Calculated properties

α-cristobalite SiO2(101) at a hydroxyl coverage of 4.9 nm⁻² (one OH per silanol Si), reaction Mg-O-H* + InMe3 → Mg-O-InMe2* + CH4 (next cycle's ligand exchange; following O-H* + MgCp2 → O-Mg(C5H5)* + CpH and then O-Mg(C5H5)* + H2O → O-Mg(OH)* + CpH; the grafted Mg is bonded to two O and one OH of the surface), computational cell spanning 1.63 nm^2 by HSE06-D3(BJ)//r2SCAN+rVV10 (remark: r2SCAN+rVV10 missed its lab check on barriers; the reference surface relaxed to a lower form; the starting fragment isn't quite the equation's) → activation energy from the adsorbed state 0.41 eV, barrier height measured from the separated reactants -0.76 eV, back-reaction barrier from the surface-bound products 1.53 eV